crystal	space group	case	functional	remark	result
SiO2(101) (α-cristobalite, 4.9 single silanols/nm²)	-	band of the symmetric C-H stretch of CH3 bonded to In (2 modes per cell) at the reacting site after the step O-SiMe3* + InMe3 → O-InMe2* + SiMe4 (earlier: SiMe3(NMe2) binds at O-H and loses NMe2 as HNMe2), lateral cell size 1.6 nm²	rev-vdW-DF2	not checked against measurements; the product may have lower forms	IR band intensity per simulation cell (electric field along the surface normal) 3.2 km/mol
bare (001) surface of C54-TiSi2	-	N atom (bonded to C and W) of intact adsorbed W(NtBu)2(NMe2)2, surface coverage 0.64 nm⁻²	RPBE ΔSCF on r2SCAN+rVV10 geometries	not checked against measurements; the thin slab distorts; the surface is metastable, as it has a lower form; partly dissociated, with a bond stretched by over 18%; a bond of the surface opens	core-level N 1s binding-energy shift (relative to N bonded to C and W in gaseous W(NtBu)2(NMe2)2, after adding the adsorbate-free surface's work function) -1.70 eV
4H-SiC	P63mc	K on C's site, 4H polytype, hexagonal (h) C site, charge +1, 2 unpaired electrons, no free-carrier scattering, 1e20 defects/cm³, averaged over directions	HSE06 (partly with r2SCAN force constants) + T-matrix and Boltzmann transport	the same calculation in r2SCAN missed its lab check on dopants that give free carriers; leaves out scattering by the defect's spin or reorientation; from a small supercell, whose images affect the defect strongly	lattice thermal conductivity κ_L at 300 K in the mass-only approximation for defect scattering 328 W/mK
Re	P63/mmc	N migration by the interstitial mechanism, in the fastest direction, along [001], under 1 bar each of NH3 and H2, as if the solution stayed dilute and no compound formed	r2SCAN+rVV10 + harmonic transition-state theory on rescaled r2SCAN geometries and vibrations	the same calculation in r2SCAN missed its lab check on diffusivities	base-10 logarithm of the permeability in atoms per meter per second at 100 °C -12.7; base-10 logarithm of the permeability in atoms per meter per second at 400 °C 4.0; base-10 logarithm of the permeability in atoms per meter per second at 800 °C 12.0